compound, symmetry, theory, result
Sc3InYN5, R3m, PBEsol, elastic constant C13 98.47 GPa; elastic constant C33 383.4 GPa; elastic constant C44 114.0 GPa; Poisson's ratio (Hill average) 0.231; longitudinal speed of sound in a polycrystal 8.064 km/s; transverse speed of sound in a polycrystal 4.767 km/s
SnSi5C6, "P3m1, No. 156", r2SCAN, elastic constant C13 55.00 GPa; elastic constant C33 527.9 GPa; elastic constant C44 139.9 GPa; Poisson's ratio (Hill average) 0.177; Vickers hardness (empirical estimate) 25.58 GPa; longitudinal speed of sound in a polycrystal 10.28 km/s
SrPtH2, "R-3m, No. 166", PBEsol, elastic constant C13 33.89 GPa; elastic constant C33 53.47 GPa; elastic constant C44 12.78 GPa; Poisson's ratio (Hill average) 0.347; longitudinal speed of sound in a polycrystal 2.962 km/s; transverse speed of sound in a polycrystal 1.432 km/s
BeHg3S4, "I-42m, No. 121", PBEsol, elastic constant C13 58.87 GPa; elastic constant C33 85.63 GPa; elastic constant C44 31.01 GPa; Poisson's ratio (Hill average) 0.348; longitudinal speed of sound in a polycrystal 3.757 km/s; transverse speed of sound in a polycrystal 1.812 km/s